Computed values

- ZnY3S2 (space group Immm): r2SCAN meta-GGA incompressibility 80 GPa
- Sc3Zr2In3 (space group P63/mcm), (21-30) surface: r2SCAN meta-GGA work function Φ 3.9 eV